non-crystalline SrTiO₃, reaction Ti-O + H2O → Ti-OH + H-O of one molecule with one Ti-O bond, at one 1.83 Å bond picked as typical, with the attacked Ti bonded to 5 O, and the leaving O to 2 Ti and 2 Sr at angles of 90°, 94° and 129° to the bond, before the molecule comes by r²SCAN+rVV10 (remark: a learned potential made the glass) -> Bader charge of the attacked Ti 2.18 e, Bader charge of the leaving O -1.27 e
non-crystalline TiO₂, reaction Ti-O + H2 → Ti-H + H-O of one molecule with one Ti-O bond, at one 1.82 Å bond picked for a low product, with the attacked Ti bonded to 5 O, and the leaving O to 2 Ti at an angle of 146° to the bond, with the molecule beside it, before it reacts by r²SCAN+rVV10 (remark: a learned potential made the glass; other bonds change too) -> Bader charge of the attacked Ti 2.26 e, Bader charge of the leaving O -1.20 e, Bader charge of the molecule's attacking H 0.02 e, Bader charge of the transferred H -0.02 e